r2SCAN+rVV10 predicts that CH4 adsorbed on Si(111), with one CH3 on each top Si atom (coverage 0.87 per nm², intact) has a smallest interatomic distance between non-bonded adsorbate H and surface C atoms of 3.20 angstrom and a largest change in carbon-hydrogen bond length on adsorption of 0.001 angstrom.

r2SCAN+rVV10 gives Ti(NMe2)4 adsorbed on a free sheet of graphene (coverage 0.77 per nm², intact) a smallest interatomic distance between non-bonded adsorbate H and surface C atoms of 2.77 angstrom and a largest change in titanium-nitrogen bond length on adsorption of 0.018 angstrom.